At the DFT-LDA level, a sheet of BiSbTe3 (R3m) (2 layers) shows a cleavage energy Ecl of 0.37 J/m^2. According to DFT-LDA, a (110)-oriented chalcopyrite zinc germanium diphosphide surface (I-42d, #122) (7.8 Å film) has an electron affinity χ of 4.88 eV. In the lab, ZnGeP2 (I-42d) shows an electron affinity of 3.58 eV. At the DFT (PBEsol) level, orthorhombic AlNi₆Sb (Pmm2, #25) shows a density of electronic states g(E) within roughly 0.4 eV on either side of the Fermi level of 0.771 states/eV per atom. According to MACE-MPA-0 (machine-learned potential), substitutional Bi on the Te site (BiTe) (next to 2 Ga) in orthorhombic AlGaS₂Te (Imm2, #44) (1 in 6) has a ΔE_sub of 1.05 eV. At the DFT-LDA level, a sheet of CdCl2 (R-3m) (2 layers) shows an ionization potential (IP) of 8.11 eV. At the WC level, the (11-20) surface of AlBN2 (P3m1) (8.6 Å film) shows an electron affinity χ of 2.42 eV. At the DFT (PBEsol) level, neutral Pt on the Ni site (PtNi) in orthorhombic MoNiPt (Imm2, #44) (27-atom cell, from the pure elements) shows a defect formation enthalpy ΔHf of -0.19 eV. At the LAK level, monoclinic As₃Mo₂P (Cm, #8) (remark: doubtful: it includes the strain energy of another functional's geometry) shows an excess enthalpy over a mechanical mixture of C2/m MoP₂ and C2/m MoAs₂ of 1.497 meV/atom. According to DFT (PBE), Mg3Cd5Te8 (Amm2) has a cell length a of 4.659 Å, a b lattice parameter of 9.312 Å and a c lattice constant of 26.23 Å. At the PET-OMat-S (machine-learned potential) level, neutral Hf on the Nb site (HfNb) in trigonal HfNbS₄ (P-3m1, #164) (24-atom cell, from the pure elements) (remark: doubtful: it includes the strain energy of another functional's geometry) shows a defect formation enthalpy ΔHf of -1.68 eV. According to r2SCAN+rVV10, a (001)-oriented monoclinic MoTaW₂ surface (C2/c, #15) (4.5 Å film) has an E_vac − EF of 4.70 eV. According to HSE06 hybrid DFT, a (110)-oriented rock-salt caesium chloride surface (Fm-3m, #225) (4.9 Å film) has an ionization potential (IP) of 6.61 eV. Experimentally, CsCl (Pm-3m) has an ionisation energy of 7.71 eV (photoelectric threshold). According to PET-OMAD-S (machine-learned potential), triclinic Al₆As₃Ga₄In₂P₉ (P1, #1) has a bulk elastic modulus of 74 GPa. At the DFT-LDA level, a (100)-oriented tetragonal Ag₂NiSn surface (P4/nmm, #129) (8.4 Å film) shows an E_vac − EF of 4.74 eV. At the r2SCAN meta-GGA level, Ti4Al2CN (P-3m1) (remark: doubtful: it includes the strain energy of another functional's geometry) shows a heat of formation of -1.06 eV per atom. According to optB88-vdW, the (100) surface of LaSi2NbO8 (I-4m2) (6.9 Å film) has an ionization potential (IP) of 7.33 eV. According to r2SCAN meta-GGA, HfO2 (P42/nmc) has a max. Γ phonon freq. (computed cell) of 721.5 cm-1. At the DFT (PBEsol) level, a (110)-oriented cubic PtSiZr surface (F-43m, #216) (4.3 Å film) shows a surface formation energy of 2.08 J/m^2. At the DFT (PBE) level, the (110) surface of CsCl-type RbBr (Pm-3m) (11.5 Å film) (remark: doubtful: it includes the strain energy of another functional's geometry) shows a surface formation energy of 0.12 J/m^2. According to DFT (PBE), substitutional C on the N site (CN) in hexagonal HfN₂Zr (P-6m2, #187) (12.5% C) has a density of electronic states g(E) within roughly 0.4 eV on either side of the Fermi level of 0.251 states/eV per atom. At the r2SCAN meta-GGA level, substitutional Nb on the vanadium site (Nb_V) (3-fold site) in orthorhombic B₂SiV₅ (Fmmm, #69) (1 in 20) shows a density of electronic states g(E) within roughly 0.4 eV on either side of the Fermi level of 0.402 states/eV per atom. According to PET-OMat-S (machine-learned potential), a (11-20)-oriented trigonal Br₂KTl surface (P-3m1, #164) (6.8 Å film) has a surface formation energy of 0.16 J/m^2. According to DFT (PBE), a (010)-oriented monoclinic MgS₃Zn₂ surface (Cm, #8) (11.5 Å film) has a calculated direct gap Eg,dir of 2.764 eV. At the MACE-MPA-0 (machine-learned potential) level, the (10-10) facet of hexagonal zinc telluride (ZnTe) (P6₄22, #181) (9.9 Å film) shows a surface formation energy of 0.21 J/m^2. In the lab, ZnTe (F-43m) shows a surface energy of 0.56 J/m² ((110) face, fracture energy, fracture experiments).